- reaction 2 MoOCl3(g) + 4 HI(g) → Mo(s) + MoO2Cl2(g) + 2 I2(g) + 4 HCl(g): r²SCAN+rVV10//rev-vdW-DF2 (remark: this method missed its lab check, putting depositions too far uphill) reaction energy without zero-point or thermal corrections 0.82 eV, Gibbs free energy of reaction at 200 °C and 1 bar partial pressure of each gas 0.70 eV, Gibbs free energy of reaction at 300 °C and 1 bar partial pressure of each gas 0.66 eV, Gibbs free energy of reaction at 400 °C and 1 bar partial pressure of each gas 0.62 eV
- reaction Rh(CH2CHCH2)(CO)2(g) + 3/2 N2H4(g) → Rh(s) + 3 HCN(g) + 2 CO(g) + 4 H2(g): rev-vdW-DF2 (remark: this method missed its lab check, putting depositions too far uphill) reaction energy without zero-point or thermal corrections 4.62 eV, Gibbs free energy of reaction at 200 °C and 1 bar partial pressure of each gas -0.67 eV, Gibbs free energy of reaction at 300 °C and 1 bar partial pressure of each gas -1.54 eV, Gibbs free energy of reaction at 400 °C and 1 bar partial pressure of each gas -2.41 eV
- reaction Ru(acac)2(CO)2(g) + 6 (CH3)2NNH2(g) → Ru(s) + 6 CH3NCH2(g) + 6 HCN(g) + 6 CO(g) + 13 H2(g), acac: acetylacetonate: r²SCAN+rVV10//rev-vdW-DF2 (remark: this method missed its lab check, putting depositions too far uphill) reaction energy without zero-point or thermal corrections 22.17 eV, Gibbs free energy of reaction at 200 °C and 1 bar partial pressure of each gas 1.59 eV, Gibbs free energy of reaction at 300 °C and 1 bar partial pressure of each gas -1.87 eV, Gibbs free energy of reaction at 400 °C and 1 bar partial pressure of each gas -5.36 eV